Calculated properties

At the r2SCAN+rVV10 level, La6Ge2AsSe3 in No. 12 shows an imaginary part of the interband dielectric function at 3 eV of 7.7 and an imaginary part of the interband dielectric function at 5 eV of 7.8. According to r2SCAN+rVV10, Na3CeY3Se8 in R-3m has a nearest-neighbour bond length d(Ce–Se) of 2.86 Å, a nearest-neighbour bond length d(Y–Se) of 2.86 Å and a nearest-neighbour bond length d(Na–Se) of 3.00 Å. At the DFT (r2SCAN) level, the V-Mo-Fe compound V6MoFe in No. 65 shows a Mo-site Vzz of -4.11 ×10²¹ V/m², a Mo quadrupolar asymmetry parameter ηQ of 0.98, a Mo NQCC (absolute value) of 2.19 MHz, a frequency of the uppermost Mo NQR line of 0.580 MHz, a Fe-site Vzz of -0.47 ×10²¹ V/m² and a Fe quadrupolar asymmetry parameter ηQ of 0.47. At the r2SCAN+U level, the strontium copper manganese oxide Sr3CuMnO6 in No. 15 shows a ⟨μ_spin(Cu)⟩ including induced moments of 1 μ_B and a ⟨μ_spin(Mn)⟩ including induced moments of 3 μ_B. As measured, Bi2InNbO7 (Fd-3m) has a band gap of 2.7 eV. At the DFT (r2SCAN) level, the bismuth indium niobium oxide Bi2InNbO7 in No. 74 shows a r2SCAN Eg w/o SOC of 2.38 eV. At the DFT (r2SCAN) level, ZnMnSeS in No. 160 shows a B0 of 63 GPa. At the DFT (r2SCAN) level, scandium monosilicide (ScSi) in No. 62 shows an imaginary part of the interband dielectric function at 0.5 eV of 17, an imaginary part of the interband dielectric function at 0.75 eV of 30, an imaginary part of the interband dielectric function at 1 eV of 29, an imaginary part of the interband dielectric function at 1.25 eV of 15, an imaginary part of the interband dielectric function at 1.5 eV of 14 and an imaginary part of the interband dielectric function at 2 eV of 16. At the r2SCAN+U level, ZrGeMoO6 in No. 102 shows a magnetization M of 0.0 Bohr magnetons per atom. At the r2SCAN+U level, Ag2NiMnO4 in P2/m shows a single-crystal elastic constant C44 of 13.1 GPa, a single-crystal elastic constant C55 of 13.8 GPa, a single-crystal elastic constant C66 of 71.9 GPa, a single-crystal elastic constant C15 of 0.3 GPa, a single-crystal elastic constant C25 of -1.5 GPa and a single-crystal elastic constant C35 of -6.2 GPa. According to DFT (r2SCAN), the Mg-Ag-Au compound Mg5Ag6Au in No. 71 has a reflectivity at 450 nm of 73 %, a reflectivity at 550 nm of 64 %, a reflectivity at 633 nm of 75 % and a reflectivity at 650 nm of 78 %. At the r2SCAN+rVV10 level, Ba2InAsO in No. 11 shows a theoretical bandgap energy of 0.8 eV. At the r2SCAN+rVV10 level, LiTlIBr in P63mc shows a band center ε_4p − E_VBM of occupied Br states of -1.69 eV. At the DFT (r2SCAN) level, the Sc-Ir-Ga compound Sc2IrGa in No. 123 shows an average Sc Bader charge of 1.55 e, an average Ir Bader charge of -1.93 e and an average Ga Bader charge of -1.17 e. At the DFT (r2SCAN) level, 119Sn Mössbauer spectroscopy of copper nickel tin sulfide CuNiSnS4 in No. 74 shows an isomer shift (IS) at the Sn site relative to CaSnO3 or SnO2 of 1.28 mm/s, a Sn quadrupole splitting of 0.40 mm/s, a Sn-site Vzz of -4.79 ×10²¹ V/m² and a Sn quadrupolar asymmetry parameter ηQ of 0.05. According to r2SCAN+rVV10, the strontium copper scandium telluride SrCuScTe3 in No. 63 has a hole effective mass along a of 0.19 m_0, a mh* (∥ c) of 0.62 m_0 and a m*h,b of 0.98 m_0. According to DFT (r2SCAN), KBPO4F in No. 9 has a B0 of 41 GPa.